| crystal | symmetry | case | functional | remark | net spin moment [μB/atom] |
|---|---|---|---|---|---|
| Co5Ni2 | - | (001) film, about 11 Å thick ({210} on the underlying cubic axes) | HISS | doubtful: the run may have ended in a false, metastable or unconverged electronic or spin state | 1.6 |
| Sr2Ni3 | P-3m1 | (10-10) surface, 3.5 Å film | WC | - | 0.3 |